Computed values

| crystal | space group | case | theory | remark | E_vac − E_VBM [eV] |
|---|---|---|---|---|---|
| TiAg2BaS4(010) | I222 | 7.0 Å film | r2SCAN | - | 5.8 |
| Ga6Se3Te2S | - | neutral Se vacancy (site 2 of 2) in a sheet, 36-atom cell | PBEsol | doubtful | 5.5 |